Simulation summary

| Compound | Symmetry | System | Theory | Remark | Result |
|---|---|---|---|---|---|
| Fe1 Mn1 Ni9 Pt1 | Amm2 | - | r²SCAN | - | magnetization M 1.11 Bohr magnetons per atom |
| Cd3 Se1 Te2 | P-3m1 | - | LDA | - | electronic density of states near the Fermi level (within about 0.2 eV) 0.374 states/eV per atom |
| bixbyite In2O3 | Ia-3 | -2% biaxial strain in the (001) plane | PBEsol | doubtful | mh* (harmonic average over directions) 3.179 m_e |
| Ga2 Ge2 Te5 | P-3m1 | +0.8% equibiaxial strain in (0001) | rev-vdW-DF2 | doubtful | electronic density of states near the Fermi level (within about 0.2 eV) 0.393 states/eV per atom; E_strained − E_unstrained 0.904 meV/atom |